orthorhombic NbAlO4 (Cmmm), under biaxial strain of +1% in the (100) plane
functional: PBEsol
volume: 10.5 Å³ per atom

monoclinic Cd2SrBr5Cl (Cm)
functional: PBEsol
lowest optical phonon at the zone centre (negative if imaginary): 25.78 cm⁻¹
mean electronic relative permittivity: 3.500
long-wavelength refractive index (mean over directions): 1.871